Computed values

When Ce2InS5 (Pbam) is calculated with r2SCAN, the largest spin moment within a sphere is 0.57 μB, the mean spin splitting in the top 1 eV of filled states is 0.007 eV, the mean spin splitting in the bottom 1 eV of empty states is 0.004 eV, the largest spin polarisation of a current is 8 % and the best other order less best altermagnet is 0.1 meV per magnetic atom. When Sr2NiAs2 (C2/m) is calculated with r2SCAN, the resistivity times mean free path along worst axis is 130 ×10⁻¹⁶ Ω m². We ran r2SCAN on ZrRuAl (Pnma) and found that its electrons per atom (filled shells, Zr 4d) is 2.9, its band centre from the Fermi level (filled shells, Zr 4d) is -2.26 eV, its electrons per atom (filled shells, Ru 4d) is 7.6, its band centre from the Fermi level (filled shells, Ru 4d) is -2.29 eV, its electrons per atom (filled shells, Al 3p) is 2.1 and its band centre from the Fermi level (filled shells, Al 3p) is -3.02 eV. When C16H8F3NS3 (P-1) is calculated with r2SCAN + SOC, the valence spin splitting is 0.00 meV, the valence spin splitting coefficient α is 0.00 eV Å, the conduction spin splitting is 0.00 meV and the conduction spin splitting coefficient α is 0.00 eV Å. When Sr2CmRuO6 (P21/c) is calculated with r2SCAN, the site moments (Cm) is 6.17 μB and the site moments (Ru) is -1.54 μB. When Ce4PuS10 (I4/m) is calculated with HSE06, the theoretical band gap is 1.6 eV. When Sc4Ru3Ga (R-3m) is calculated with r2SCAN, the electrons per atom (filled shells, Ga 4p) is 2.6 and the band centre from the Fermi level (filled shells, Ga 4p) is -2.43 eV. When SrCu(CO3)2 (P-1) is calculated with r2SCAN, the energy above hull is 18 meV/atom, the cohesive energy is 5.59 eV/atom and the density is 3.80 g/cm³. When KSrMoCl6 (P-31c) is calculated with r2SCAN+U+rVV10, the net magnetic moment is 0.3 μB per atom. We ran r2SCAN on Ag3As (I4/mmm) and found that its colour CIELAB (L*) is 79, its colour CIELAB (a*) is -2, its colour CIELAB (b*) is -3 and its colour CIELAB (C*) is 4. We ran HSE06 on LaIrO3 (Pnma) and found that its theoretical band gap is 2.3 eV. When SrLa2Pd4Ge4 (Immm) is calculated with r2SCAN, the bulk modulus is 92 GPa. We ran r2SCAN+rVV10 on CsAg2PS4 (I222) and found that its formation energy is -0.6 eV per atom. We ran r2SCAN+U on Ce2Th3O9 (I-4m2) and found that its net magnetic moment is 0.1 μB per atom. When FrIrGe (P4/nmm) is calculated with r2SCAN+rVV10, the formation energy is -0.3 eV per atom. We ran r2SCAN on Sc2NiGe3 (Cm) (remark: metallic, and in good metals electrons carry most of the heat) and found that its bulk over shear modulus is 2.42, its longitudinal sound speed is 5.18 km/s, its transverse sound speed is 2.67 km/s, its mean sound speed is 2.99 km/s, its Debye temperature is 348 K and its minimum lattice thermal conductivity is 0.89 W/(m K).